Computed values

According to PBEsol + non-self-consistent spin-orbit coupling, a free-standing 1.76 nm thick (100) film of Pt (Fm-3m) (9 atomic layers, 300 K, current along [001]) (remark: not checked against measurements) has a ballistic conductance per width of 30.5 G₀/nm, a ballistic conductance per cross-sectional area of 1.34 ×10¹⁵ S/m², a ratio to the bulk's ballistic conductance per area of 0.762 and a ratio to the bulk's conductivity (at the same constant relaxation time) of 0.561.